Crystal	Symmetry	System	Functional	Remark	Result	experiment
tetragonal ordered Fe3Sn0.5Ge0.5	P4/mmm, No. 123	-	r2SCAN+rVV10	-	energy of formation 0.00 eV/atom	-
monoclinic As3PS6	P21, No. 4	-	rVV10	-	bulk modulus 22 GPa	-
cubic LaYIrPd	F-43m, No. 216	-	DFT-PBEsol	without LO-TO splitting	top optical phonon 153 cm-1	-
triclinic Pd4AuIn	P-1, No. 2	-	hybrid DFT (HSE06)	-	volume 16.1 Å³/atom	-
triclinic ordered SrSe2.5S0.5	P1, No. 1	-	DFT-PBEsol	-	bulk modulus 33 GPa	-
rhombohedral ordered Mg0.4Zn0.6Se	R3m, No. 160	-	rMGGAC	-	theoretical band gap 2.94 eV	-
rhombohedral potassium niobate	-	uniaxially strained by +1% along [1-100]	DFT-PBEsol	doubtful: the cells may differ in a second way, such as a distortion that only some of them made, so their differences needn't come from the stated change	lowest optical phonon at the zone centre (negative if imaginary) 173.4 cm⁻¹; mean lattice thermal conductivity at 300 K 8.043 W/(m K); lattice thermal conductivity across the c axis at 300 K 7.834 W/(m K); lattice thermal conductivity along the c axis at 300 K 8.461 W/(m K); mean lattice thermal conductivity at 300 K with a single isotope of each element 8.085 W/(m K)	unstrained KNbO3 (orthorhombic, Amm2): thermal conductivity 4 W/(m K)
Sr4H5F3	P-43m	-	PET-OMAD-S (machine-learned potential)	-	bulk modulus 48 GPa	-
tetragonal TiRhAg2	I4/mmm, No. 139	at a pressure of 1.5 GPa	DFT (r2SCAN)	doubtful	lowest optical phonon at the zone centre (negative if imaginary) 52.08 cm⁻¹	-
rhombohedral RbKBaSnI6	R3, No. 146	-	rev-vdW-DF2	-	volume 50.1 Å³/atom	-
orthorhombic HfNi5	Cmmm, No. 65	-	DFT (r2SCAN)	-	lowest optical phonon at the zone centre (negative if imaginary) 128.6 cm⁻¹	-
triclinic Ti4AlSb	P-1, No. 2	-	HISS	-	volume 17.0 Å³/atom	-